DFT results

HSE06@PBE gives wurtzite AlP in P63mc a theoretical bandgap of 2.69 eV. Experimentally, AlP (sphalerite, F-43m) has a band gap of 2.5 eV (298 K).